Calculated properties

Formula & Space group & Functional & Average distance from the Mg site to its first coordination shell [angstrom] \\
\hline
monoclinic Mg$_{4}$SnSiO$_{8}$ & C2/m & PBEsol & 2.040 \\